Simulation summary

Immm Nb3B4(001) on Cmcm SnSe(010) by r2SCAN+rVV10 with HSE06 band edges (remark: this method failed a lab check: a barrier's change between two metals on one substrate) -> Schottky barrier Φn -0.0614 eV, Schottky barrier Φp 0.551 eV
Pm-3m LaZn(110) on F-43m HoAuSn(110) by r2SCAN+rVV10 with HSE06 band edges (remark: this method failed a lab check: a barrier's change between two metals on one substrate; 4f levels left out) -> Schottky barrier Φn 0.142 eV, Schottky barrier Φp -0.102 eV
Y5Ge3 in contact with Ge(111) by r2SCAN -> interfacial energy σ -0.0456 J m⁻²
cubic InSb(110) grown on monoclinic LuNbO4(110) by r2SCAN+rVV10 with HSE06 band edges -> valence band discontinuity ΔEv (positive if higher in InSb) 2.53 eV, conduction band discontinuity ΔEc (positive if higher in InSb) -2.59 eV
film of L12 Ni3Si(100) on cubic TiN(100) by r2SCAN+rVV10 -> interfacial work of separation 2.94 J m⁻², smallest cross-interface atomic separation 1.97 Å, work function difference (Ni3Si minus TiN) 2.23 eV
In0.6875Ga0.3125As0.1875P0.8125/GaAs0.5P0.5 heterojunction on a (001) GaAs substrate by HSE06 + SOC -> conduction band discontinuity ΔEc (positive if higher in GaAs0.5P0.5) 0.387 eV, valence band discontinuity ΔEv (positive if higher in In0.6875Ga0.3125As0.1875P0.8125) -0.0912 eV, computed band gap Eg of In0.6875Ga0.3125As0.1875P0.8125 1.44 eV, computed band gap Eg of GaAs0.5P0.5 1.73 eV
Bi2Se3/Mo0.25W0.75Se2 bilayer by r2SCAN+rVV10 (remark: unreliable, as it has next to no gap) -> Eb 15.3 meV/Å², interfacial distance 3.49 Å
film of fcc Au(110) on orthorhombic BaZnOS(011), coincidence cell 3 by r2SCAN+rVV10 -> smallest cross-interface atomic separation 2.42 Å, dipole potential step across the interface 1.48 eV
cubic Xe(111) grown on rhombohedral GeSb2Te4(0001) by r2SCAN+rVV10 with HSE06 band edges -> valence band discontinuity ΔEv (positive if higher in Xe) -3.44 eV, conduction band discontinuity ΔEc (positive if higher in Xe) 3.30 eV
film of fcc Rh(100) on cubic InP(100) by r2SCAN+rVV10 -> smallest cross-interface atomic separation 2.27 Å, dipole potential step across the interface 1.10 eV
P4/mbm Nb3Si2(100) on Fm-3m Au(111) by r2SCAN+rVV10 -> interfacial work of separation 3.26 J m⁻², smallest cross-interface atomic separation 2.44 Å, work function difference (Nb3Si2 minus Au) -1.82 eV
film of β-W(110) on tetragonal Ta5Ge3(110) by r2SCAN+rVV10 -> interfacial work of separation 5.64 J m⁻², smallest cross-interface atomic separation 2.60 Å, work function difference (W minus Ta5Ge3) 0.0113 eV
Pb(111) on BeO(10−10) (wurtzite structure) by r2SCAN+rVV10 with HSE06 band edges -> Schottky barrier Φn 4.79 eV
F-43m AlP(100) on P63/mmc MoSe2(0001), fit 2 by r2SCAN+rVV10 with HSE06 band edges -> valence band discontinuity ΔEv (positive if higher in AlP) -0.384 eV, conduction band discontinuity ΔEc (positive if higher in AlP) 0.480 eV
Im-3m W(110) on I4/mmm Ba4Sb2O(001), fit 2 by r2SCAN+rVV10 with HSE06 band edges (remark: this method failed a lab check: a barrier's change between two metals on one substrate) -> Schottky barrier Φn -0.115 eV, Schottky barrier Φp 1.07 eV
P-421c Pd4Se(110) on Cc Ga2Se3(010) by r2SCAN+rVV10 (remark: this method failed a lab check: work of separation) -> interfacial work of separation 1.81 J m⁻²